Calculated properties

Compound  Symmetry  System  Functional  Remark  Result
Sr2Cu4InGe3  #115  -  r²SCAN  -  mean density of states in a window of roughly ±0.4 eV centred on EF 0.414 states/eV per atom
K5HBr4  #139  (110) surface plane, film thickness 13.0 Å  BEEF-vdW  -  calculated Eg (direct) 2.954 eV
TaNbWMo  -  (110)-oriented film, ≈9 Å thick, Mo → Ru substitution at the outermost Mo sites  r²SCAN  -  E_vac − EF 4.5 eV
CaRh3Sn2  #183  lanthanum dopant on a calcium site, site fraction 1/6  r²SCAN  -  length of lattice vector a 5.786 Å; unit cell dimension c 4.135 Å; average distance from the impurity site to the 6 nearest atoms 3.023 Å; volume change per atom 0.337 %
TaIr7  #225  neutral interstitial hydrogen, simulation box of 32 atoms  r2SCAN+SOC  -  mean density of states in a window of roughly ±0.4 eV centred on EF 0.691 states/eV per atom
BaPdAs  P-6m2  (11-20) surface, 6.5 Å film  HSE  -  calculated band gap 0.0 eV
titanium monoboride  #63  (100) surface plane, film thickness 6.5 Å  GGA-PBEsol  -  E_vac − EF 3.9 eV
VRuIrGa  #216  (110) surface plane, film thickness 4.2 Å  BEEF-vdW  doubtful: it includes the strain energy of another functional's geometry  surface energy σ 1.8 J/m2
Na2Nb2Se3S  P3m1  (11-20) surface, 8.7 Å film  r²SCAN  -  mean NN distance 2.578 Å; extent of the slab's atomic coordinates along the surface normal 8.974 Å; minimum interatomic distance 2.351 Å
MgHg2Zn5S8  #156  aluminum dopant on a zinc site (site 4 of 5), site fraction 1/15  HSE  doubtful: the k-mesh, or the interpolation on it, may be too coarse  calculated maximum gap around the Fermi energy 1.243 eV
wolframite-type magnesium molybdate  -  indium dopant on a magnesium site, site fraction 1/4  LDA  doubtful  M_tot per cell 0.167 μ_B; largest atomic spin magnetic moment 0.067 μ_B
Sc2PdAu  #123  lutetium dopant on a scandium site, site fraction 1/16  r²SCAN  -  mean density of states in a window of roughly ±0.4 eV centred on EF 0.679 states/eV per atom
CaAu5Al  #119  -  r²SCAN  -  average volume per atom 19 Å^3/atom
Nb2W2Mo  #42  -  PET-OMAD-S (machine-learned potential)  -  bulk modulus 218 GPa
CaLaCuTe3  #11  (010) surface plane, film thickness 8.6 Å  MACE-MPA-0 (machine-learned potential)  -  surface energy σ 0.5 J/m2
TiWO3  #12  (100) surface plane, film thickness 5.2 Å  GGA-PBEsol  -  mean density of states in a window of roughly ±0.2 eV centred on EF 0.471 states/eV per atom
RhPdAs  -  (100) film, about 8 Å thick (on the ordered crystal's own axes), with Ir for the outermost Rh  r²SCAN  -  calculated band gap 0.0 eV
BaHSI  #186  -  HSE  -  calculated maximum gap around the Fermi energy 4.937 eV; calculated energy gap between occupied and unoccupied states 4.937 eV
InGa2AsSb2  #8  (010) surface plane, film thickness 6.5 Å  r²SCAN  -  E_vac − E_VBM 4.9 eV
Ba2LaNbO6  #14  neutral barium monovacancy, simulation box of 40 atoms  HSE  -  calculated maximum gap around the Fermi energy 2.517 eV; calculated energy gap between occupied and unoccupied states 0.813 eV; largest atomic spin magnetic moment 0.569 μ_B
Hf5NbFe4  #123  -  GGA-PBEsol  -  bulk modulus 175 GPa
Ta5Mo  #123  -  HISS  -  calculated band gap 0.0 eV
MgZrPd2  #225  -  HSE  -  mean density of states in a window of roughly ±0.2 eV centred on EF 0.526 states/eV per atom; Fermi velocity averaged over the Fermi surface 6.281 10⁵ m/s
iridium diphosphide  #14  (010) surface plane, film thickness 14.5 Å  GGA-PBEsol  -  surface energy σ 2.0 J/m2